DFT results

With r²SCAN, we obtain for Ca5Ge2P6 (Pbam, orthorhombic) (remark: without LO-TO splitting) a top optical phonon of 366 cm-1.

With r²SCAN, we obtain for elpasolite Cs2NaErF6 (remark: without LO-TO splitting) a top optical phonon of 481 cm-1.

Calculations on Co3Cr4(PO4)6 (P-1, triclinic) with r2SCAN+U (remark: without LO-TO splitting) yield a top optical phonon of 1237 cm-1.

With r²SCAN, we obtain for Tl2B12H12 (Fm-3) (remark: without LO-TO splitting) a top optical phonon of 2578 cm-1.

With r²SCAN, we obtain for NaCaBe2(BO3)2F (Cc, monoclinic) (remark: without LO-TO splitting) a top optical phonon of 1301 cm-1.

With r²SCAN, we obtain for Eu2TiO5 (Pnma, orthorhombic) (remark: without LO-TO splitting) a top optical phonon of 817 cm-1.

With r2SCAN+rVV10, we obtain for Cs2RbIrCl6 (Fm-3m, cubic) (remark: without LO-TO splitting) a top optical phonon of 349 cm-1.

With r2SCAN+U, we obtain for Cs3Fe2F9 (P63/mmc, hexagonal) (remark: without LO-TO splitting) a top optical phonon of 574 cm-1.

With r²SCAN, we obtain for Ca3Ga2P4 (C2/c, monoclinic) (remark: without LO-TO splitting) a top optical phonon of 377 cm-1.

With r2SCAN+rVV10, we obtain for RbGdS2 (R-3m, rhombohedral) (remark: without LO-TO splitting) a top optical phonon of 270 cm-1.

Calculations on Rb2AgNbSe4 (Fddd, orthorhombic) with r2SCAN+rVV10 (remark: without LO-TO splitting) yield a top optical phonon of 322 cm-1.

With r²SCAN, we obtain for CaZrO3 (Cmcm) (remark: has imaginary modes; without LO-TO splitting) a top optical phonon of 793 cm-1.

With r²SCAN, we obtain for Cu2MnSiSe4 (Pmn21) (remark: without LO-TO splitting) a top optical phonon of 409 cm-1.

Calculations on BaTeO4 (P21/c) with r²SCAN (remark: without LO-TO splitting) yield a top optical phonon of 774 cm-1.

Calculations on AgV2(PO4)(P2O7) (C2/c, monoclinic) with r2SCAN+U (remark: without LO-TO splitting) yield a top optical phonon of 1183 cm-1.

With r²SCAN, we obtain for Ba2SrO3 (Immm, orthorhombic) (remark: without LO-TO splitting) a top optical phonon of 329 cm-1.